Calculated properties

| crystal | functional | remark | result |
|---|---|---|---|
| O_i in a-In-Ga-Zn-O (In:Ga:Zn = 1:1:2) | HISS | a learned potential made the glass; not checked against measurements, and a related check on crystals missed | std. dev. of the charge-state transition level ε(0/-2) over sites 0.28 eV; standard deviation over sites of the (0/-2) transition level above the valence band maximum 0.32 eV |
| low-density amorphous InGaZnO₄ (4.75 g/cm³) with one O atom replaced by F | r²SCAN | a learned potential made the glass; not checked against measurements; some of its traps are shallow in r2SCAN, and may ionise in a larger cell | std. dev. of the charge-state transition level ε(+1/-1) over sites 0.25 eV |
| substitutional Cl on the O site in amorphous In-Zn-O (In:Zn = 1:1) | r²SCAN | a learned potential made the glass; not checked against measurements; some sites trap no further electrons; some of its traps are shallow in r2SCAN, and may ionise in a larger cell | std. dev. of the charge-state transition level ε(+1/-1) over sites 0.31 eV |
| chlorine substituting for oxygen in amorphous indium gallium zinc oxide (In:Ga:Zn = 5:1:6) | r²SCAN | a learned potential made the glass; not checked against measurements; some sites trap no further electrons; some of its traps are shallow in r2SCAN, and may ionise in a larger cell | std. dev. of the charge-state transition level ε(+1/-1) over sites 0.40 eV |
| substitutional N on the O site in amorphous In-Ga-O (In:Ga = 2:1) | HSE | a learned potential made the glass; not checked against measurements, and a related check on crystals missed; a single hole may be bound too weakly | std. dev. of the charge-state transition level ε(+1/0) over sites 0.47 eV; std. dev. of the charge-state transition level ε(0/-1) over sites 0.28 eV; standard deviation over sites of the (+1/0) transition level above the valence band maximum 0.43 eV; standard deviation over sites of the (0/-1) transition level above the valence band maximum 0.31 eV |
| an O vacancy holding one H in amorphous In-Ga-Zn oxide (In:Ga:Zn = 3:1:2) | HSE | a learned potential made the glass; not checked against measurements; the RPA puts such levels lower in energy; leaves out sites that trap nothing; some of its traps are shallow in r2SCAN, and may ionise in a larger cell | std. dev. of the charge-state transition level ε(+1/-1) over sites 0.31 eV; σ[ε(+1/-1)] over sites, any downhill hops included for each charge state 0.24 eV |
| O_i in a-In-Ga-Zn-O (In:Ga:Zn = 1:1:4) | HSE | a learned potential made the glass; not checked against measurements, and a related check on crystals missed | std. dev. of the charge-state transition level ε(0/-2) over sites 0.27 eV; standard deviation over sites of the (0/-2) transition level above the valence band maximum 0.26 eV |
| V_O+2H complex in a-InGaZnO (In:Ga:Zn = 2:1:3) | HSE06 (relaxed in HSE06) | a learned potential made the glass; not checked against measurements; the RPA puts such levels lower in energy | std. dev. of the charge-state transition level ε(+2/0) over sites 0.17 eV; σ[ε(+2/0)] over sites, any downhill hops included for each charge state 0.19 eV |
| O_i in a-In-Ga-Zn-O (In:Ga:Zn = 1:2:1) | HISS | a learned potential made the glass; not checked against measurements, and a related check on crystals missed | std. dev. of the charge-state transition level ε(0/-2) over sites 0.24 eV; standard deviation over sites of the (0/-2) transition level above the valence band maximum 0.30 eV |
| chlorine substituting for oxygen in amorphous indium gallium zinc oxide (In:Ga:Zn = 2:1:1) | DD-PBE0 | a learned potential made the glass; not checked against measurements; some of its traps are shallow in r2SCAN, and may ionise in a larger cell | std. dev. of the charge-state transition level ε(+1/-1) over sites 0.36 eV |
| N on O's site in amorphous In-Ga-Zn oxide (In:Ga:Zn = 1:4:1) | HSE | a learned potential made the glass; not checked against measurements, and a related check on crystals missed; a single hole may be bound too weakly | std. dev. of the charge-state transition level ε(+1/0) over sites 0.39 eV; std. dev. of the charge-state transition level ε(0/-1) over sites 0.42 eV; standard deviation over sites of the (+1/0) transition level above the valence band maximum 0.35 eV; standard deviation over sites of the (0/-1) transition level above the valence band maximum 0.37 eV |
| Cl on O's site in amorphous In-Ga-Zn oxide (In:Ga:Zn = 10:1:1) | HISS | a learned potential made the glass; not checked against measurements; some sites trap no further electrons; some of its traps are shallow in r2SCAN, and may ionise in a larger cell | std. dev. of the charge-state transition level ε(+1/-1) over sites 0.47 eV |